| Formula | Case | Functional | Remark | Result |
|---|---|---|---|---|
| amorphous InGaZnO_x (In/Ga/Zn molar ratio 1/2/1) | O atom (bonded to 2 In and 1 Ga at 1.91 to 2.10 Å), melt-quench model no. 2, without defects | HSE06 on r²SCAN geometries | such values missed their lab check; a learned potential made the glass | ¹⁷O quadrupole coupling C_Q (eQV_zz/h) 5.18 MHz |
| substitutional Y on the Hf site with a paired O vacancy at the 180° domain boundary on the (010) plane in polar Pca2₁ HfO2 | Pbca-like wall with tetragonal mode reversed and polar layers in registry, q = +1, defect pair at (0, 0, 0) and (0.25, -0.25, 0.25) in the nonpolar parent cell, 3-fold coordinated O site, one pair per 53 Å² of wall, wall motion with O passing through the cation plane | r²SCAN+rVV10 | not checked against measurements | ΔE‡ for motion of the undefected domain wall, same area of wall 0.826 eV |
| single silver atom on the (100) face of copper | not reacted with the substrate | RPBE | the same calculation in r2SCAN+rVV10 missed its lab check | binding energy relative to the free atom (positive = bound) 1.89 eV |
| H-covered diamond(111) | neutral Ge atom on C's site, simulation cell of area 0.88 nm² | r²SCAN+rVV10 | its k-points omit Γ, so the gap may be too wide | computed gap of the thin slab with its surface states (with Ge in the eighth atomic layer) 2.99 eV |